Calculated properties

Compound & System & Functional & Remark & Result \\
\hline
interstitial O near the a-Al2O3/a-In3GaZn2O8 interface & 2.9 Å into amorphous Al2O3 from interface 2, bonded to 2 Al + 1 In at charge +2 and to 2 Al + 1 Zn at charge -2 & HISS & one site in one model; a metastable level in HSE06; includes a wider rearrangement of the stack; not converged with the cell's size; its depth differs with its charge; the same calculation in HSE06 missed its lab check & defect level (-1/-2) above E_V of a-In3GaZn2O8 1.22 eV \\
near-interface In_Hf in an a-HfO2/a-In3GaZn2O8 stack & a-HfO2 side, 2.1 Å from interface 1, site with 8 O nearest neighbors & HISS & one site in one model; a metastable level in HSE06; the same calculation in HSE06 missed its lab check & defect level (0/-1) above E_V of a-In3GaZn2O8 1.22 eV \\